Simulation summary

Experiment gives ZrTiO4 (orthorhombic, Pbcn) a density of 5.15 g/cm³ (theoretical density from unit cell). With DFT-r2SCAN, we obtain for ZrTiO4 (zirconium titanate) (space group Pmma) a lattice constant a of 3.903 Å, a lattice constant b of 3.887 Å, a lattice constant c of 10.18 Å, a density of 4.368 g/cm³, a mean distance to the nearest neighbour of 1.984 Å and a shortest distance between two atoms of 1.937 Å.